formula, space group, theory, heat of formation [eV/atom]
Ce7Ga, Fm-3m, r2SCAN, -0.12